First-principles data

## a-SiO2 slab with 4.1 surface OH per nm², reaction [C11H19O2]* + Hf(NMe2)4 → NMe2* + [C11H19O2]Hf(NMe2)3 (Hf(NMe2)4 = tetrakis(dimethylamido)hafnium) at a full inhibitor layer of 2,2,6,6-tetramethyl-3,5-heptanedione (enol) (bound by Hthd + OH* → C11H19O2* + H2O; 1.4 per nm²), cell footprint 1.45 nm², gas pressure set to 10 Pa
transition-state theory on rev-vdW-DF2//r2SCAN+rVV10 results
remark: not checked against measurements; a higher saddle may lie on the way; one patch of a glass that a learned potential made; the reference layer relaxed to a lower form; the slab has a lower form; with estimated vibrations
log10 of the net rate per site in s⁻¹, ignoring competing reactions (150 °C): -37.2
log10 of the net rate per site in s⁻¹, ignoring competing reactions (250 °C): -31.1
log10 of the net rate per site in s⁻¹, ignoring competing reactions (350 °C): -27.0